Q: What does DFT (PBEsol) give for rhombohedral Be3MgSeTe3 (space group R3m) (uniaxial [0001] strain of -1.6%) (remark: without LO-TO splitting)?
A: The top zone-centre optical mode is 546 cm-1.